Calculated properties

Within HISS, substitutional N at the O site in low-density amorphous InGaZnO4 (ρ = 5.53 g/cm³) (mean over sites) (remark: a learned potential made the glass; not checked against measurements, and a related check on crystals missed; the sites that gave a value needn't be typical) is found to have a reaction energy of filling the O vacancy (negative if favourable) (from ½N2, charge 0 when empty and -1 when filled, Fermi level at the conduction band minimum) of 0.01 eV and a reaction energy of filling the O vacancy (negative if favourable) (from ½N2, charge +2 when empty and -1 when filled, Fermi level at the conduction band minimum) of -0.97 eV. the reaction hfac* + NH3* → Hhfac* + NH2* on Ru(0001) (Hhfac: hexafluoroacetylacetone (enol), hfac: hexafluoroacetylacetonate) was studied in harmonic transition-state theory on RPBE//rev-vdW-DF2 (remark: a lower minimum lies just before the saddle), where its log10 of the forward rate constant in s⁻¹ (200 °C, per site at unit coverages) equals 2.4, its log10 of the forward rate constant in s⁻¹ (300 °C, per site at unit coverages) equals 4.0 and its log10 of the forward rate constant in s⁻¹ (400 °C, per site at unit coverages) equals 5.2. Within DD-PBE0 on HSE06 geometries, Cd at a substitutional site (Cd_Si) in Si (charge 0, spin 1, about C3v symmetry, nucleus: Si with 4 Si at 2.33 to 2.36 Å, 4.71 Å from the atom with the most spin, mean of 3 alike) (remark: the ground state is unsure; the isotropic part lacks core polarization) is found to have an isotropic ²⁹Si hyperfine coupling a of -1.82 MHz and an axial ²⁹Si hyperfine coupling b (A∥ = a + 2b) of -1.08 MHz. An O atom (bonded to 2 In, 1 Ga and 1 Zn; 3.69 Å from the defect) at interstitial H (charge +1; as a hydroxyl; nearest metals Zn at 2.4 Å, In at 2.7 Å, Ga at 2.8 Å, In at 2.8 Å and Zn at 3.0 Å) in a-In–Ga–Zn–O with cation ratio In:Ga:Zn = 5:1:3 was studied in r²SCAN (remark: not checked against measurements; a learned potential made the glass; without the cell's charged background, about 0.2 eV higher per unit of positive charge; with the core hole its sign may differ), where its initial-state O 1s binding-energy shift (relative to its element's mean in the defect-free film) equals 0.18 eV and its initial-state O 1s binding-energy shift (relative to the same atom without the defect) equals 0.16 eV. Within RPBE at r2SCAN's lattice, Zr on Si's site next to interstitial O in α-quartz SiO2 (P3221) (charge 0, C1 symmetry, atom: the defect's O, with 1 O and 1 Zr as neighbours) is found to have a single-atom (Einstein) wavenumber (stiffest axis, with all other atoms held) of 592 cm-1. Within r2SCAN+rVV10, the reaction OH* → O* + H* (decomposition of an adsorbed fragment; the group's H moves to a surface N atom that is three or more bonds from its site, and its O atom bonds to a surface Ga atom that is two bonds from its site) at two bonded surface atoms (Ga-OH and N-H) on otherwise clean GaN(11-20) (1.14 nm² cell) (remark: charges from the smooth valence density) is found to have a Bader charge of the reacting N atom at the transition state of -1.55 e, a Bader charge of the reacting Ga atom at the transition state of 1.61 e, a Bader charge of the reacting O atom at the transition state of -1.23 e and a Bader charge of the reacting H atom at the transition state of 0.55 e. A pair made of a Ti-for-Hf substitution and interstitial O (Ti_Hf–O_i) in monoclinic HfO2 (P21/c, #14) (charge 0, on the O site with 3 Hf at 2.04 to 2.14 Å, atom: O with 1 O at 1.49 Å and 2 Hf at 2.16 to 2.17 Å, part of the defect) was studied in PBEsol ΔSCF on r2SCAN geometries (remark: such values missed their lab check), where its core-level O 1s binding-energy shift (relative to the mean over O's sites in the perfect crystal) equals 1.78 eV. Within rev-vdW-DF2, the reaction H2O* + Br* → HBr* + OH* on Mo(111) (remark: this method missed its lab check; the saddle is mainly another motion than the bond's breaking) is found to have an activation barrier from the separately adsorbed reactants of 1.51 eV. Within r2SCAN+rVV10, Pbcn-phase HfO2 with Mn substituting 6.25% of the cations, compensated by O vacancies at 3.12% of O sites (stress-free, one quasi-random Hf30Mn2O62 cell) (remark: not checked against measurements) is found to have a shortest edge of the pseudocubic cell of 4.945 Å, a middle edge of the pseudocubic cell of 5.188 Å and a longest edge of the pseudocubic cell of 5.626 Å. MoCl5 adsorbed on a full inhibitor layer of dichlorodimethylsilane (bound by SiMe2Cl2 → SiC2H6* + 2 Cl*; 2.0 per nm²), less one molecule per cell, on W (110), bare (1.48 nm² cell) was studied in optB88-vdW//r2SCAN+rVV10 (remark: not checked against measurements; the inhibitors move aside, over an unknown barrier), where its molecular adsorption energy (negative if bound) equals -6.06 eV. The reaction N-H* + HBpin → N-B(pin)* + H2 (HBpin = pinacolborane) on amorphous Si3N4 with 4.3 NH2 and 4.3 NH per nm² (1.16 nm² cell) was studied in rev-vdW-DF2//r2SCAN+rVV10 (remark: r2SCAN+rVV10 missed its lab check on barriers; its edge-sharing tetrahedra may be unusually reactive; one patch of a glass that a learned potential made; the slab has a lower form), where its activation barrier (from the adsorbed state) equals 1.01 eV and its transition-state energy (relative to the separated reactants) equals 0.17 eV. A Zn atom (bonded to 4 O; to 3 O without the defect; 3.46 Å from the defect) at interstitial H (charge -1; as H on metal; nearest metals In at 1.9 Å, In at 1.9 Å, Zn at 3.5 Å, Zn at 3.5 Å and In at 3.6 Å) in a-In–Ga–Zn–O with cation ratio In:Ga:Zn = 4:2:3 was studied in r²SCAN (remark: not checked against measurements; a learned potential made the glass; usually not the lowest form at this charge; includes a lasting rearrangement of the glass; without the cell's charged background, about 0.2 eV higher per unit of positive charge; with the core hole its sign may differ), where its initial-state Zn 1s binding-energy shift (relative to its element's mean in the defect-free film) equals 0.16 eV and its initial-state Zn 1s binding-energy shift (relative to the same atom without the defect) equals -0.55 eV. The reaction Al* + 3 F* + 2 Hacac(g) → Al vacancy + AlF(acac)2(g) + 2 HF(g) at a top Al atom (originally bonded to 3 O and 3 F) on (0001) surface of fluorinated α-Al2O3, 15.3 F atoms/nm² (1.37 nm² cell) was studied in ωB97M-V//r2SCAN+rVV10 (remark: r2SCAN+rVV10 missed its lab check on which materials etch), where its overall reaction energy per atom removed equals 3.49 eV. Within HSE06, interstitial H near the interface of a-SiO2 on a-InGaZnO4 (interface model 2) (4.0 Å into the amorphous SiO2 from interface 2, bonded to 1 O at charge +1, bonded to 1 Si at charge -1) (remark: one site in one model; its depth differs with its charge; this method missed its lab check) is found to have an effective correlation energy U (charge 0) of -3.09 eV. Within r2SCAN+rVV10, initially clean Ir(111) after adsorption of 15.7 Cl atoms per nm² (0.76 nm² cell) (remark: a rebuilt layer, which a real surface needn't reach) is found to have a mean Bader charge (added Cl bonded to 2 Ir, with at least one of those over 0.6 Å above it) of -0.34 e and a mean Cl-Ir bond length (added Cl bonded to 2 Ir, with at least one of those over 0.6 Å above it) of 2.339 Å. Within PBE0-D3(BJ)//ωB97X-D3(BJ), the gas-phase dissociative ionization e⁻ + Pt(CO)2(CNMe) → Pt(CO)2 + CNMe⁺ + 2 e⁻ (CNMe: methyl isocyanide) (remark: not checked against measurements) is found to have a thermochemical threshold energy at 0 K of 12.50 eV. Within detailed balance with unit sticking on rev-vdW-DF2, CH2CHCCH/Cu(111) (remark: this method missed its lab check on binding energies) is found to have a log10 of the desorption rate constant in s⁻¹ (200 °C) of 3.0, a log10 of the desorption rate constant in s⁻¹ (300 °C) of 5.5 and a log10 of the desorption rate constant in s⁻¹ (400 °C) of 7.3. Within PBE0-D3(BJ)//ωB97X-D3(BJ), the gas-phase dissociative ionization e⁻ + TaCl4(NHtBu) → TaCl4 + NHtBu⁺ (rearranged) + 2 e⁻ (remark: not checked against measurements) is found to have a thermochemical threshold energy at 0 K of 8.34 eV.